| formula | case | theory | remark | result |
|---|---|---|---|---|
| amorphous In-Ga-Zn oxide (In:Ga:Zn = 1:1:4) | Zn atom (bonded to 4 O; 2.74 Å from the defect) at interstitial H (charge -1; as a hydroxyl; nearest metals Ga at 2.5 Å, Zn at 2.6 Å, Zn at 2.6 Å, In at 2.6 Å and Zn at 2.7 Å) | LAK on r2SCAN geometries | such values missed their lab check; a learned potential made the glass; it may ionize in a larger cell; metals trap two of the electrons, and in HSE06 such forms are almost never as stable as charge +1 | quadrupole coupling C_Q of ⁶⁷Zn -15.0 MHz |
| a-InGaZnO4 (low density, 5.24 g/cc) | Zn atom (with a share of the trapped electrons; neighbours O at 2.00, 2.07 and 2.14 Å; nearest metal Ga at 2.55 Å; 1.75 Å from the defect) at an O vacancy (charge 0; the missing O was bonded to 1 Ga and 2 Zn; nearest metals Ga at 1.6 Å, Zn at 1.7 Å, Zn at 2.1 Å, Zn at 2.9 Å and Ga at 3.0 Å) | LAK on r2SCAN geometries | such values missed their lab check; a learned potential made the glass; includes a lasting rearrangement of the glass | quadrupole coupling C_Q of ⁶⁷Zn 20.7 MHz; field-gradient asymmetry η 0.72 |